Computed values

PET-MAD-S 1.6 (machine-learned potential) run on ordered SiAs0.5P0.5 in Amm2, orthorhombic finished: formation energy = 0.10 eV/atom
MACE-MPA-0 (machine-learned potential) run on Ca2BiTaO6 (calcium bismuth tantalum oxide) in C2/m, monoclinic finished: formation energy = -2.69 eV/atom
PET-OMAD-S (machine-learned potential) run on LuPd3Au in P1, P1 order with 44% unlike pairs finished: formation energy = -0.56 eV/atom
SCAN+rVV10 run on Na2SnI4 (sodium tin iodide) in Cmmm, orthorhombic finished: formation energy = -1.24 eV/atom
BEEF-vdW run on CuTlTe2 in P-4m2 finished: formation energy = -0.10 eV/atom; vs expt.: CuTlTe2 (phase not stated): formation enthalpy = -72.6 kJ/mol (298 K, EMF)
PBEsol run on Al4GaInSb4As2 in Cm, monoclinic finished: formation energy = -0.16 eV/atom
PBEsol run on MgPb3TeSe3 in Pm finished: formation energy = -0.62 eV/atom
r2SCAN run on intermetallic Co2Pt7 in P-31m, trigonal finished: formation energy = -0.11 eV/atom
r2SCAN run on ordered HfSn0.5Si0.5O4 in Imm2, orthorhombic finished: formation energy = -3.03 eV/atom
LDA run on NiCoGeSi in Pm, monoclinic (remark: doubtful: it includes the strain energy of another functional's geometry) finished: formation energy = -0.50 eV/atom
PBEsol+D3(BJ) run on Rb2CsI3Br6 in C2/m, monoclinic finished: formation energy = -1.51 eV/atom
HSE06+D3(BJ) run on ordered TaSnS3.5Se0.5 in P3m1, trigonal finished: formation energy = -0.85 eV/atom
HSE06 run on VCu3SSe3 in R3m, rhombohedral finished: formation energy = -0.64 eV/atom
PET-OMat-S (machine-learned potential) run on ordered CaPdSn1.5Ge0.5 in Cm, monoclinic finished: formation energy = -0.65 eV/atom
RPA@PBEsol run on Ti2AlN (titanium aluminum nitride) in P63/mmc, hexagonal (remark: doubtful: it includes the strain energy of another functional's geometry) finished: formation energy = -1.17 eV/atom
HSE06 run on Pt5Ni3 in I-4m2 (remark: doubtful: it includes the strain energy of another functional's geometry) finished: formation energy = -0.24 eV/atom
r2SCAN run on Cd5Hg2S4Se3 in R3m, rhombohedral finished: formation energy = -0.61 eV/atom
PET-OMat-S (machine-learned potential) run on intermetallic V4Zr in I4/m, tetragonal finished: formation energy = 0.12 eV/atom
PBEsol+D3 run on C5H6N2S5 in P-1 (remark: doubtful: it includes the strain energy of another functional's geometry) finished: formation energy = -0.10 eV/atom
PBEsol run on intermetallic SrAu5Zn in I-4m2, tetragonal finished: formation energy = -0.41 eV/atom
HSE06 run on ordered Zr1.5Ti0.5VGe2 in Amm2, orthorhombic finished: formation energy = -0.72 eV/atom
MACE-MPA-0 (machine-learned potential) run on intermetallic FePdNi4 in C2/m, monoclinic finished: formation energy = -0.03 eV/atom
r2SCAN run on PbCdSSe in Cm (remark: doubtful: it includes the strain energy of another functional's geometry) finished: formation energy = -0.64 eV/atom
PET-OMat-S (machine-learned potential) run on Fe6InSi (iron indium silicide) in R-3m, rhombohedral finished: formation energy = -0.03 eV/atom